According to r2SCAN+rVV10, the reaction Si-H* + MgCp2 → Si-Mg(C5H5)* + CpH (ligand exchange on a hydrogen-ended surface) on Si(111) slab whose topmost Si atoms each carry one H (simulation box cross-sectional area: 1.15 nm2) has a ZPE(TS) − ZPE(adsorbed reactants) of -0.07 eV, a zero-point energy of the transition state relative to that of the isolated reactants of -0.06 eV, a zero-point vibrational energy (ZPVE) correction to the adsorption energy prior to reaction of 0.00 eV and a ZPE contribution to ΔE_rxn (separated products relative to separated reactants) of 0.05 eV. According to r2SCAN+rVV10, the etch step (*Ge)2(*GeH)Si(OH) + HF(g) → (*Ge)2(*GeH)SiF + H2O(g) (HF replacing OH) on (100) surface of Si₀.₅Ge₀.₅ whose dimers each carry OH on silicon and H on germanium, on alternate sides of the row (Si site with initial bond lengths Si-O 1.66 Å and Si-Ge 2.39, 2.39, 2.46 Å, breaking the 1.66 Å bond, 1.22 nm² cell) (remark: one random arrangement of the alloy) has a change in zero-point energy from the adsorbed reactant to the transition state of -0.02 eV, a ZPE(TS) − ZPE(separated reactants) of 0.07 eV, a zero-point contribution to the adsorption energy of the reactant of 0.08 eV and a ΔE_ZPE (separated reactants → separated products) of 0.03 eV. According to r2SCAN+rVV10, the ligand transfer F* + Al(CH3)3 → CH3* + AlF(CH3)2, which hands CH3 to a top Si atom (originally bonded to 3 O and 1 F) on α-cristobalite SiO₂(101) at a surface fluorine density of 4.9 nm⁻² (periodic surface cell, 1.63 nm² in area) has a ZPVE correction to the activation barrier from the adsorbed state of 0.03 eV, a zero-point correction to the apparent activation barrier, measured from the separated reactants of 0.06 eV, a zero-point energy contribution to the adsorption energy prior to reaction of 0.04 eV and a ZPVE correction to ΔE_rxn (separated products relative to separated reactants) of 0.04 eV.